DFT results

MACE-MPA-0 (machine-learned potential) predicts that monoclinic Ni$_{3}$PdB$_{2}$ (space group Pm) (remark: doubtful: the cell and its end members may not have kept one structure) has an energy of mixing from Pd2B and Ni2B in the Pnnm structure of 54.96 meV/atom. MACE-MPA-0 (machine-learned potential) predicts that monoclinic NiPd$_{7}$B$_{4}$ (space group Cm) (remark: doubtful: the cell and its end members may not have kept one structure) has an energy of mixing from Pd2B and Ni2B in the Pnnm structure of 36.16 meV/atom. MACE-MPA-0 (machine-learned potential) predicts that monoclinic Ni$_{5}$Pd$_{3}$B$_{4}$ (space group Cm) (remark: doubtful: the cell and its end members may not have kept one structure) has an energy of mixing from Pd2B and Ni2B in the Pnnm structure of 77.90 meV/atom.